| Compound | Case | Functional | Remark | Core-level Zn 2p3/2 binding-energy shift (relative to the substrate's own line) [eV] | Initial-state part of the Zn 2p3/2 shift (relative to the substrate's own line) [eV] | Final-state (screening) part of the Zn 2p3/2 shift (relative to the substrate's own line) [eV] |
|---|---|---|---|---|---|---|
| fluorinated ZnO(10-10) (wurtzite) with F at 11.9 per nm² | surface Zn atom (bonded to 2 O and F, and to F of the adsorbate; 2.6 Å below the adsorbate-free surface's top heavy atom) beside intact adsorbed MoF6, surface concentration Γ = 0.75 nm⁻² | r2SCAN ΔSCF on r2SCAN+rVV10 geometries | its lab check passed, but had no case like this; the surface is metastable, as it has a lower form; partly dissociated, with a bond stretched by over 18%; at best metastable, as a reacted form is lower; a bond of the surface opens | 0.93 | 0.48 | 0.45 |